amorphous InGaZnO4 (cooled at 3 K/ps), O atom (bonded to 3 In and 1 Zn; 2.78 Å from the defect) at an O vacancy holding two H (charge 0; as two H on metals; the missing O was bonded to 1 In, 1 Ga and 1 Zn; nearest metals Zn at 2.1 Å, In at 2.1 Å, Zn at 2.7 Å, Ga at 3.0 Å and Ga at 3.1 Å) | r2SCAN (remark: not checked against measurements; a learned potential made the glass; with the core hole its sign may differ) | O 1s XPS binding energy shift (initial-state approximation) referenced to the mean of all O sites in the defect-free film -0.10 eV | initial-state O 1s core-level binding energy shift relative to the same atom in the defect-free structure 0.20 eV
non-crystalline In–Ga–Zn oxide with [In]:[Ga]:[Zn] = 1:1:2, O atom (bonded to 3 In and 1 Zn; 2.95 Å from the defect) at an O vacancy holding one H (charge +1; as H on metal; the missing O was bonded to 1 Ga and 2 Zn; nearest metals Zn at 1.7 Å, Zn at 1.8 Å, Ga at 2.6 Å, Zn at 3.1 Å and Ga at 3.2 Å) | r2SCAN (remark: not checked against measurements; a learned potential made the glass; without the cell's charged background, about 0.2 eV higher per unit of positive charge; with the core hole its sign may differ) | O 1s XPS binding energy shift (initial-state approximation) referenced to the mean of all O sites in the defect-free film -0.35 eV | initial-state O 1s core-level binding energy shift relative to the same atom in the defect-free structure 0.14 eV
amorphous Ga2O3, O atom (neighbours Ga at 1.82 Å (which has 4 O), Ga at 1.83 Å (4 O), Ga at 1.85 Å (4 O)), defect-free, quenched sample 3 | r2SCAN (remark: not checked against measurements; a learned potential made the glass) | O 1s XPS binding energy shift (initial-state approximation) referenced to the mean of all O sites in the defect-free film 0.23 eV
amorphous In-Ga-Zn oxide (In:Ga:Zn = 1:1:4), O atom (bonded to 1 In and 2 Ga; 2.61 Å from the defect) at interstitial H (charge -1; as H on metal; nearest metals Ga at 1.5 Å, In at 2.3 Å, Zn at 2.5 Å, Zn at 2.5 Å and Zn at 3.1 Å) | r2SCAN (remark: not checked against measurements; a learned potential made the glass; usually not the lowest form at this charge; includes a lasting rearrangement of the glass; without the cell's charged background, about 0.2 eV higher per unit of positive charge; with the core hole its sign may differ) | O 1s XPS binding energy shift (initial-state approximation) referenced to the mean of all O sites in the defect-free film 0.32 eV | initial-state O 1s core-level binding energy shift relative to the same atom in the defect-free structure 0.06 eV
amorphous In-Ga mixed oxide with a molar In-to-Ga ratio of 1:1, O atom (bonded to 3 Ga; 2.54 Å from the defect) at an O vacancy (charge +2; the missing O was bonded to 2 In and 1 Ga; nearest metals In at 2.2 Å, In at 2.2 Å, Ga at 2.3 Å, Ga at 3.5 Å and Ga at 3.5 Å) | r2SCAN (remark: not checked against measurements; a learned potential made the glass; without the cell's charged background, about 0.2 eV higher per unit of positive charge; with the core hole its sign may differ) | O 1s XPS binding energy shift (initial-state approximation) referenced to the mean of all O sites in the defect-free film 1.14 eV | initial-state O 1s core-level binding energy shift relative to the same atom in the defect-free structure 0.67 eV
amorphous In-Zn oxide (In:Zn = 1:1), O atom (bonded to 2 In and 1 Zn; 3.01 Å from the defect) at an O vacancy (charge 0; the missing O was bonded to 2 In and 1 Zn; nearest metals In at 1.7 Å, Zn at 2.0 Å, In at 2.2 Å, In at 3.1 Å and Zn at 3.8 Å) | r2SCAN (remark: not checked against measurements; a learned potential made the glass; with the core hole its sign may differ) | O 1s XPS binding energy shift (initial-state approximation) referenced to the mean of all O sites in the defect-free film -0.11 eV | initial-state O 1s core-level binding energy shift relative to the same atom in the defect-free structure 0.07 eV
amorphous In-Ga mixed oxide with a molar In-to-Ga ratio of 3:1, O atom (bonded to 4 In; 2.83 Å from the defect) at an O vacancy holding two H (charge 0; as two H on metals; the missing O was bonded to 3 In; nearest metals In at 1.9 Å, In at 2.1 Å, In at 2.1 Å, In at 3.7 Å and In at 3.7 Å) | r2SCAN (remark: not checked against measurements; a learned potential made the glass; with the core hole its sign may differ) | O 1s XPS binding energy shift (initial-state approximation) referenced to the mean of all O sites in the defect-free film -0.02 eV | initial-state O 1s core-level binding energy shift relative to the same atom in the defect-free structure 0.12 eV
amorphous In-Ga-Zn oxide (In:Ga:Zn = 1:3:2), O atom (bonded to 1 Ga and 2 Zn; 3.67 Å from the defect) at an O vacancy (charge +2; the missing O was bonded to 1 Ga and 2 Zn; nearest metals Zn at 2.4 Å, Zn at 2.6 Å, Ga at 2.8 Å, Ga at 3.4 Å and Ga at 3.4 Å) | r2SCAN (remark: not checked against measurements; a learned potential made the glass; without the cell's charged background, about 0.2 eV higher per unit of positive charge; with the core hole its sign may differ) | O 1s XPS binding energy shift (initial-state approximation) referenced to the mean of all O sites in the defect-free film -0.18 eV | initial-state O 1s core-level binding energy shift relative to the same atom in the defect-free structure -0.04 eV
non-crystalline In–Ga–Zn oxide with [In]:[Ga]:[Zn] = 2:1:2, O atom (neighbours Zn at 2.03 Å (which has 4 O), In at 2.09 Å (5 O), In at 2.12 Å (5 O), In at 2.34 Å (6 O); 2.43 Å from the defect) at an O vacancy (charge +2; the missing O was bonded to 2 In and 2 Zn; nearest metals In at 2.4 Å, Zn at 2.7 Å, In at 2.8 Å, Zn at 3.2 Å and In at 3.6 Å) | r2SCAN (remark: not checked against measurements; a learned potential made the glass; includes a lasting rearrangement of the glass; without the cell's charged background, about 0.2 eV higher per unit of positive charge; with the core hole its sign may differ) | O 1s XPS binding energy shift (initial-state approximation) referenced to the mean of all O sites in the defect-free film 0.60 eV | initial-state O 1s core-level binding energy shift relative to the same atom in the defect-free structure 0.51 eV
non-crystalline In–Ga–Zn oxide with [In]:[Ga]:[Zn] = 2:1:1, O atom (bonded to 1 In, 1 Ga and 2 Zn; to 1 In and 2 Zn without the defect; 3.73 Å from the defect) at interstitial H (charge -1; as H on metal; nearest metals In at 1.8 Å, Zn at 1.9 Å, Zn at 1.9 Å, Zn at 2.3 Å and Ga at 3.2 Å) | r2SCAN (remark: not checked against measurements; a learned potential made the glass; usually not the lowest form at this charge; without the cell's charged background, about 0.2 eV higher per unit of positive charge; with the core hole its sign may differ) | O 1s XPS binding energy shift (initial-state approximation) referenced to the mean of all O sites in the defect-free film -0.48 eV | initial-state O 1s core-level binding energy shift relative to the same atom in the defect-free structure 0.32 eV
non-crystalline In–Ga–Zn oxide with [In]:[Ga]:[Zn] = 3:1:2, O atom (bonded to 3 In and 1 Zn; 3.17 Å from the defect) at an O vacancy holding one H (charge -1; as H on metal; the missing O was bonded to 3 In; nearest metals In at 1.5 Å, In at 2.2 Å, Ga at 2.5 Å, In at 2.7 Å and In at 3.5 Å) | r2SCAN (remark: not checked against measurements; a learned potential made the glass; it may ionize in a larger cell; metals trap two of the electrons, and in HSE06 such forms are almost never as stable as charge +1; includes a lasting rearrangement of the glass; without the cell's charged background, about 0.2 eV higher per unit of positive charge; with the core hole its sign may differ) | O 1s XPS binding energy shift (initial-state approximation) referenced to the mean of all O sites in the defect-free film 0.00 eV | initial-state O 1s core-level binding energy shift relative to the same atom in the defect-free structure 0.07 eV
non-crystalline In–Ga–Zn oxide with [In]:[Ga]:[Zn] = 4:1:1, O atom (bonded to 3 In and 1 Zn; 2.64 Å from the defect) at an O vacancy holding one H (charge +1; as H on metal; the missing O was bonded to 3 In and 1 Zn; nearest metals Zn at 1.9 Å, In at 2.1 Å, In at 2.2 Å, In at 2.4 Å and In at 3.6 Å) | r2SCAN (remark: not checked against measurements; a learned potential made the glass; without the cell's charged background, about 0.2 eV higher per unit of positive charge; with the core hole its sign may differ) | O 1s XPS binding energy shift (initial-state approximation) referenced to the mean of all O sites in the defect-free film 0.11 eV | initial-state O 1s core-level binding energy shift relative to the same atom in the defect-free structure 0.30 eV
amorphous In-Ga mixed oxide with a molar In-to-Ga ratio of 1:2, O atom (bonded to 1 In and 2 Ga; 2.75 Å from the defect) at an O vacancy holding one H (charge +1; as H on metal; the missing O was bonded to 2 In and 1 Ga; nearest metals Ga at 1.9 Å, In at 2.2 Å, In at 2.4 Å, Ga at 3.0 Å and Ga at 3.4 Å) | r2SCAN (remark: not checked against measurements; a learned potential made the glass; without the cell's charged background, about 0.2 eV higher per unit of positive charge; with the core hole its sign may differ) | O 1s XPS binding energy shift (initial-state approximation) referenced to the mean of all O sites in the defect-free film 0.54 eV | initial-state O 1s core-level binding energy shift relative to the same atom in the defect-free structure 0.05 eV
non-crystalline In–Ga–Zn oxide with [In]:[Ga]:[Zn] = 1:3:6, O atom (bonded to 4 Zn; 3.36 Å from the defect) at an O vacancy holding two H (charge +2; as one H on metal and a hydroxyl; the missing O was bonded to 1 Ga and 3 Zn; nearest metals Ga at 1.7 Å, Zn at 2.0 Å, Zn at 2.1 Å, Zn at 2.4 Å and Ga at 3.3 Å) | r2SCAN (remark: not checked against measurements; a learned potential made the glass; includes a lasting rearrangement of the glass; without the cell's charged background, about 0.2 eV higher per unit of positive charge; with the core hole its sign may differ) | O 1s XPS binding energy shift (initial-state approximation) referenced to the mean of all O sites in the defect-free film 0.10 eV | initial-state O 1s core-level binding energy shift relative to the same atom in the defect-free structure 0.19 eV
amorphous In-Zn mixed oxide with a molar In-to-Zn ratio of 1:3, O atom (bonded to 3 In and 1 Zn; 3.68 Å from the defect) at an O vacancy (charge +2; the missing O was bonded to 1 In and 3 Zn; nearest metals Zn at 2.0 Å, Zn at 2.3 Å, In at 2.6 Å, Zn at 2.7 Å and Zn at 3.3 Å) | r2SCAN (remark: not checked against measurements; a learned potential made the glass; without the cell's charged background, about 0.2 eV higher per unit of positive charge; with the core hole its sign may differ) | O 1s XPS binding energy shift (initial-state approximation) referenced to the mean of all O sites in the defect-free film 0.25 eV | initial-state O 1s core-level binding energy shift relative to the same atom in the defect-free structure -0.05 eV
amorphous In-Zn mixed oxide with a molar In-to-Zn ratio of 1:2, O atom (bonded to 3 Zn; to 1 In and 3 Zn without the defect; 2.94 Å from the defect) at an O vacancy holding one H (charge +1; as H on metal; the missing O was bonded to 1 In and 2 Zn; nearest metals Zn at 1.9 Å, In at 2.0 Å, Zn at 2.0 Å, In at 3.2 Å and Zn at 3.3 Å) | r2SCAN (remark: not checked against measurements; a learned potential made the glass; without the cell's charged background, about 0.2 eV higher per unit of positive charge; with the core hole its sign may differ) | O 1s XPS binding energy shift (initial-state approximation) referenced to the mean of all O sites in the defect-free film -0.43 eV | initial-state O 1s core-level binding energy shift relative to the same atom in the defect-free structure 0.12 eV